1. Ru2Ti3Al (Amm2): r2SCAN formation energy per atom -0.6 eV atom⁻¹
2. Y2Zr3Zn2 (R3m): r2SCAN formation energy per atom -0.2 eV atom⁻¹
3. B20 PdAl: PBEsol formation energy per atom -0.9 eV atom⁻¹; vs experiment: PdAl (phase not stated): formation enthalpy -39 kcal/mol (298 K)
4. RuSn2 (I4/mcm): r2SCAN formation energy per atom -0.1 eV atom⁻¹